Computed values

HSE06 predicts that a (11-20) film of Y2C (about 7 Å thick) has a calculated bandgap energy of 0.00 eV.